Computed values

We ran PBEsol on Pd3In (space group Pm-3m) (+1.6% uniaxial strain along [111]) and found that its cell volume per atom is 15.7 Å^3/atom.
When cadmium orthogermanate (space group Pbam) is calculated with r2SCAN, the formation enthalpy is -1.53 eV/atom.
We ran SevenNet-l3i5 (machine-learned potential) on KTmSe2 (space group R-3m) and found that its cell volume per atom is 28.9 Å^3/atom.
We ran HSE06 on InGaAl5P7 (space group R3m) and found that its cell volume per atom is 21.2 Å^3/atom.